DFT-PBE run on InPdY2Si4 (P4/mmm) (remark: without LO-TO splitting) finished: ω_max(Γ) = 290 cm^-1